When a F interstitial (F_i) in monoclinic ZrO2 in #14 is calculated with PBE0 (remark: F_i(+1) can rearrange into a lower defect; the host may rearrange around F_i(0); F_i can rearrange into a lower defect), the (+1/0) charge transition level above the VBM is 0.90 eV.
When Cd on Se's site in Mg2Cd3Se5 in I-4m2 (site 2c at 0 0.5 0.25) is calculated with DD-RSH-CAM, the (+2/+1) charge transition level above the VBM is 2.06 eV, the (+2/+1) charge transition level below the CBM is 0.86 eV, the (+1/0) charge transition level above the VBM is 2.28 eV, the donor ionization energy (+1/0) is 0.64 eV, the acceptor ionization energy (0/-1) is 2.90 eV and the (0/-1) charge transition level below the CBM is 0.02 eV.